Simulation summary

[DFT (r2SCAN)] quartz (SiO2) (P3221), Au substituting for Si (Au_Si), defect charge of -1: Bader charge of Si (one atom 3.2 Å from the defect's centre) = 3.21 e, Bader charge of O (one atom 3.3 Å from the defect's centre) = -1.60 e, Bader charge of Si (one atom 3.7 Å from the defect's centre) = 3.21 e, Bader charge of Si (one atom 3.8 Å from the defect's centre) = 3.23 e, Bader charge of O (mean over 2 atoms 3.9 Å from the defect's centre) = -1.62 e, Bader charge of Si (one atom 4.3 Å from the defect's centre) = 3.22 e